{"formula": "Cs3RbBr3I", "sg": "Amm2", "xc": "AM05", "m_e* [mₑ]": 0.37}
{"formula": "TaNbBi2O10", "sg": "Amm2", "xc": "PBEsol", "m_e* [mₑ]": 0.93}
{"formula": "RaMgBiH", "sg": "P3m1", "xc": "PBEsol", "m_e* [mₑ]": 0.23}
{"formula": "Ag2Cu4AsPS8", "sg": "Pm", "xc": "LDA", "m_e* [mₑ]": 0.15}
{"formula": "K2Pb2Se3", "sg": "C2/m", "xc": "PBEsol", "m_e* [mₑ]": 0.72}
{"formula": "LaIn2SbTe6", "sg": "Pm", "xc": "LDA", "m_e* [mₑ]": 0.24}
{"formula": "Al2CS", "sg": "P-4m2", "xc": "LDA", "m_e* [mₑ]": 0.27}
{"formula": "Na2Li2Zn2SeS3", "sg": "Cm", "xc": "r2SCAN", "m_e* [mₑ]": 0.22}
{"formula": "NaLi2ScP2", "sg": "P-3m1", "xc": "PBEsol", "remark": "doubtful: the gap is so narrow that the bands may be inverted", "m_e* [mₑ]": 0.54}
{"formula": "LiNbF6", "sg": "Fm-3m", "xc": "PBEsol", "remark": "doubtful", "m_e* [mₑ]": 5.22}
{"formula": "Fr6H2Br3Cl", "sg": "Cm", "xc": "PBEsol", "m_e* [mₑ]": 0.41}
{"formula": "InGaBSb3", "sg": "Cc", "xc": "LDA", "m_e* [mₑ]": 0.24}
{"formula": "Lu4S3O4", "sg": "Amm2", "xc": "HSE06", "m_e* [mₑ]": 0.32}
{"formula": "K2Na2PbO4", "sg": "C2/m", "xc": "r2SCAN", "m_e* [mₑ]": 0.39}
{"formula": "In2Ga2AlN5", "sg": "Imm2", "xc": "LDA", "m_e* [mₑ]": 0.12}
{"formula": "Ba3Ga2O6", "sg": "I4/mmm", "xc": "LDA", "m_e* [mₑ]": 0.33}